Within DFT (r2SCAN), a Zn atom (bonded to 4 O and 1 H; to 4 O without the defect; 2.22 Å from the defect) at an O vacancy holding two H (charge +2; as one H on metal and a hydroxyl; the missing O was bonded to 2 In and 2 Zn; nearest metals In at 2.0 Å, In at 2.2 Å, Zn at 2.2 Å, Zn at 2.3 Å and Ga at 3.4 Å) in amorphous InGaZnO4 with a low mass density of 5.24 g cm⁻³ (remark: not checked against measurements; a learned potential made the glass; without the cell's charged background, about 0.2 eV higher per unit of positive charge; with the core hole its sign may differ) is found to have an initial-state ΔBE(Zn 1s) vs. the Zn mean in the defect-free film of 0.91 eV and a Zn 1s binding energy shift in the initial-state approximation, relative to the same atom without the defect of 0.76 eV.

the F-43m phase of InP with C-for-P substitution at 6.25% of the P positions (doping level 1.2×10²¹ cm⁻³) (regular array of uncharged dopant atoms, r2SCAN+rVV10-optimized cell of the undoped host, spin-orbit effects omitted) was studied in LAK on r2SCAN geometries (remark: not checked against measurements), where its energy of the VBM above the Fermi level for the undoped host at the same hole concentration, assuming rigid bands equals 0.258 eV and its DOS at the Fermi level in the rigid-band approximation (undoped host, same hole density) equals 7.5e+21 per eV per cm³.

Within HSE06 on r2SCAN geometries, an In atom (bonded to 6 O; 3.22 Å from the defect) at an O vacancy holding two H (charge 0; as two H on metals; the missing O was bonded to 1 In and 2 Ga; nearest metals Ga at 1.8 Å, In at 2.1 Å, Ga at 2.5 Å, Zn at 3.3 Å and Ga at 3.4 Å) in a-InGaZnO (In:Ga:Zn = 2:3:1) (remark: such values missed their lab check, which had only other elements; a learned potential made the glass) is found to have a ¹¹⁵In quadrupolar coupling constant C_Q of -229 MHz.

Within DFT (PBEsol), bcc Ca (at the r2SCAN equilibrium geometry) (remark: the lattice has imaginary phonons at 295 K in one or more functionals) is found to have a ρ₀ × λ, isotropic constant electron mean free path of 12.9 ×10⁻¹⁶ Ω m².

Within r2SCAN-D4//ωB97X-D3(BJ), the gas-phase ion-pair formation e⁻ + SeH(iPr) → Se(iPr)⁺ + H⁻ + e⁻ (remark: not checked against measurements) is found to have a thermodynamic energy threshold E_thr at 0 K of 10.96 eV.

A Zn atom (bonded to 3 O; to 4 O without the defect; 2.57 Å from the defect) at an O vacancy holding one H (charge -1; as H on metal; the missing O was bonded to 2 In and 2 Zn; nearest metals In at 1.7 Å, Zn at 1.9 Å, Zn at 2.0 Å, Zn at 2.6 Å and Zn at 3.3 Å) in amorphous In-Ga-Zn oxide (In:Ga:Zn = 1:1:2) was studied in LAK on r2SCAN geometries (remark: such values missed their lab check; a learned potential made the glass; it may ionize in a larger cell; metals trap two of the electrons, and in HSE06 such forms are almost never as stable as charge +1; includes a lasting rearrangement of the glass), where its ⁶⁷Zn quadrupolar coupling constant C_Q equals 57.1 MHz.

solid C3H6F5NOSi (SMILES C[N+]1(C)O[Si-]1(F)(F)C(F)(F)F) (molecular crystal, space group Pnma, Z = 4) was studied in PBE0-D4//rev-vdW-DF2 (remark: the same calculation in rev-vdW-DF2 missed its lab check on differences between like compounds; melting and decomposition are ignored; the molecule's bonding changes as it leaves the crystal), where its log₁₀[p_vap(-50 °C)/Pa] equals 0.4, its log₁₀[p_vap(0 °C)/Pa] equals 3.0, its log₁₀[p_vap(25 °C)/Pa] equals 4.0, its log₁₀[p_vap(50 °C)/Pa] equals 4.8 and its subl. temp. (VP = 1 mmHg) equals 254 K.

Within harmonic transition-state theory on RPBE//rev-vdW-DF2, the reaction AlI* → Al* + I* on Al/Ni-terminated NiAl(110) precovered with 3.2 I per nm² (in-plane cell area 0.94 nm²) (remark: the barrier may be too high, as the path starts above the reactants' lowest state; an earlier saddle may be higher) is found to have a log10 k_fwd (s⁻¹) at 200 °C of -6.4, a log10 k_fwd (s⁻¹) at 300 °C of -3.0, a log10 k_fwd (s⁻¹) at 400 °C of -0.6 and a log10 of the site-normalized backward rate constant in s⁻¹ at unit coverages, 300 °C of 5.1.